Simulation summary

RbCuF<sub>4</sub> (I4/mcm)
functional: r2SCAN+U
mean atomic volume: 17.1 Å³/atom

BaCdAsF (P4/nmm)
functional: HSE
N<sub>v</sub>*K* for holes (HSE06): 2.7
m<sub>h</sub>* in the lightest direction (HSE06): 0.37 m₀
min[E<sub>VB1</sub>(k) − E<sub>VB2</sub>(k)] for the top two valence bands near the VBM (HSE06): 0.18 eV
assured HSE06 complexity factor for holes: 2.7
assured valence-band density of states effective mass at the HSE06 level: 1.07 m₀

Mg<sub>7</sub>GeSb<sub>8</sub>F<sub>40</sub>(1 -1 1) slab (P1)
functional: r²SCAN
surface energy γ: 0.39 J/m^2

YTi<sub>2</sub>Ir<sub>2</sub> (I4/mmm)
functional: r²SCAN
B<sub>0</sub>: 156 GPa

NaBiCl4 (P2/c), (010) surface, slab: large
functional: the study of adsorption in HSE06+D4 (starting from r2SCAN's structures)
N<sub>2</sub> adsorption energy (HSE06+D4): -0.18 eV

NdSc3Hf4O14 (R-3m)
functional: HSE
remark: 4f levels left out
calculated E<sub>g</sub>^dir: 4.15 eV

K<sub>2</sub>PtAs<sub>2</sub> (Cmcm)
functional: r²SCAN
mean atomic volume: 28.1 Å³/atom

Ag<sub>2</sub>GeTe<sub>2</sub>Se (Cmc2<sub>1</sub>)
functional: r2SCAN+rVV10
rigidity modulus: 13 GPa
Young modulus: 35 GPa

Mg<sub>3</sub>Ni<sub>2</sub>Al<sub>9</sub>(0 0 1) slab (Immm), ISPIN = 1
functional: r2SCAN+rVV10
electron work function: 3.99 eV

Ca<sub>2</sub>AsI (R-3m)
functional: r2SCAN+rVV10
mass density: 3.85 g/cc
energy relative to competing phases: -42 meV/atom
cohesive energy: 3.89 eV per atom

WAl(1 1 0) slab (P4/nmm), slab: large
functional: RPBE
DFT (RPBE) adsorption energy for H*: -0.65 eV

Na3As-type Na<sub>3</sub>P
functional: HSE
calculated energy band gap: 1.15 eV

Heusler Ni<sub>2</sub>ZrIn(1 1 0) slab
functional: RPBE
remark: on (110), next to Ni and Zr
ΔE‡(N<sub>2</sub>* dissociation, RPBE): 1.29 eV
RPBE energy barrier for dissociative chemisorption of N<sub>2</sub>(g): 0.75 eV
E<sub>TS</sub> for N<sub>2</sub> dissociation in RPBE: 0.75 eV

CdZn<sub>4</sub>Te<sub>5</sub> (P3m1), point defect Sb<sub>Te</sub>
functional: the study of a defect (r2SCAN+rVV10, against HSE06's band edges, with one trapped carrier's self-interaction removed)
defect formation energy (DFE) with E<sub>F</sub> at the center of the band gap, under defect-favoring growth conditions: 0.52 eV

In<sub>12</sub>RuV<sub>3</sub>O<sub>28</sub> (Cm)
functional: r²SCAN
maximum local moment m<sub>max</sub>: 1.31 μB
J<sub>s</sub>: 0.00 T
energy gain of the FM state over the most stable alternative spin configuration: -4 meV per magnetic atom

Sc3InN2 (P63/mmc), (0001) surface
functional: r²SCAN
remark: on the Sc side of (0001), nearest to Sc
ΔE‡_diss from H<sub>2</sub>(g) (r²SCAN): 0.18 eV
transition-state energy E<sub>TS</sub> for dissociative adsorption of H<sub>2</sub> (r²SCAN): 0.18 eV

AlVO<sub>4</sub>(0 1 -1) slab (P-1)
functional: the study of adsorption in HSE06+D4 (starting from r2SCAN's structures)
H<sub>2</sub>O adsorption energy (HSE06+D4): -1.62 eV
NH<sub>3</sub> adsorption energy (HSE06+D4): -1.82 eV
HSE06+D4 adsorption energy difference (H<sub>2</sub>O minus NH<sub>3</sub>): 0.20 eV

VPd<sub>6</sub>Cd (P4/mmm)
functional: r²SCAN
maximum local moment m<sub>max</sub>: 1.34 μB
J<sub>s</sub>: 0.00 T
absolute spin polarisation at the Fermi level: 0.00 %
energy gain of the FM state over the most stable alternative spin configuration: -54 meV per magnetic atom

Gd<sub>2</sub>Hg(1 1 0) slab (I4/mmm)
functional: RPBE
remark: on (110), next to Gd
RPBE energy barrier for dissociative chemisorption of NH<sub>3</sub>(g): 0.28 eV
ΔE‡(NH<sub>3</sub>* dissociation, RPBE): 0.87 eV
E<sub>TS</sub> for NH<sub>3</sub> dissociation in RPBE: 0.28 eV
E<sub>ads</sub>(dissociated NH<sub>3</sub>, adjacent fragments, RPBE): -1.67 eV

Ni<sub>5</sub>SiB (Cc)
functional: r²SCAN
average surface energy of the equilibrium crystal shape: 2.223 J/m^2
surface area fraction of the dominant form on the equilibrium crystal shape: 12 %
flatness of the equilibrium crystal habit: 1.02
elongation of the Wulff shape: 1.01
sphericity Ψ of the equilibrium particle shape: 0.96
5 nm particle formation energy: -0.130 eV per atom

Hg<sub>2</sub>OF<sub>2</sub>(1 1 -1) slab (C2/m)
functional: r²SCAN
remark: a learned potential puts a cut that couldn't be used 0.08 J/m² lower
semilocal electron affinity χ = E<sub>vac</sub> − E<sub>C</sub>: 5.50 eV
semilocal ionisation potential IP = E<sub>vac</sub> − E<sub>V</sub>: 6.38 eV

keatite (SiO<sub>2</sub>)
functional: DD-r2SCANH
energy by which the lowest direct gap exceeds the band gap with the DD-r2SCANH functional: 0.04 eV

SrCdAl<sub>3</sub> (I-4m2)
functional: r²SCAN
mass density: 4.05 g/cc
energy relative to competing phases: 7 meV/atom
cohesive energy: 2.99 eV per atom
density of states at the Fermi level: 0.22 per eV per atom

LaCuSe<sub>2</sub> (P3m1)
functional: r²SCAN
mass density: 5.85 g/cc
energy relative to competing phases: 96 meV/atom
cohesive energy: 4.67 eV per atom
measured: LaCuSe2 (monoclinic, P21/c): density 6.65 g/cm³ (X-ray)

Zr<sub>40</sub>AlSi<sub>24</sub> (Pm), ISPIN = 1
functional: r²SCAN
mean atomic volume: 19.3 Å³/atom

Cu3Ga3Te4Se2 (C2), (510) surface
functional: r2SCAN+rVV10
surface energy γ: 0.55 J/m^2

beta-PbO (Pbcm)
functional: vdW-DF-cx
formation energy per atom: -1.14 eV per atom
measured: formation enthalpy -218.1 kJ/mol (massicot, 298.15 K)

Hf<sub>2</sub>AlN MAX phase, dilute solid solution of silicon
functional: DFT-LDA
solution energy of Si on the N site: 1.48 eV
solution energy of Si on the N site at saturation: 3.13 eV
change in supercell volume on replacing one nitrogen atom with silicon: 14.6 Å^3

Y3Bi2Se (P-3m1)
functional: r2SCAN+rVV10
elongation of the Wulff shape: 1
flatness of the equilibrium crystal habit: 1
surface area fraction of the dominant form on the equilibrium crystal shape: 97 %
average surface energy of the equilibrium crystal shape: 0.664 J/m^2
5 nm particle formation energy: -1.248 eV per atom
sphericity Ψ of the equilibrium particle shape: 0.81

TiGe64 (P-43m)
functional: r²SCAN
mass density: 5.27 g/cc
energy relative to competing phases: 51 meV/atom
cohesive energy: 3.86 eV per atom
density of states at the Fermi level: 0.10 per eV per atom

LaIn<sub>7</sub>Al<sub>24</sub>P<sub>32</sub> (P-43m)
functional: r2SCANh
calculated energy band gap: 2.49 eV

1T-TiSe<sub>2</sub>
functional: r2SCAN+rVV10
exfoliation energy normalised by in-plane area: 21.77 meV/Å²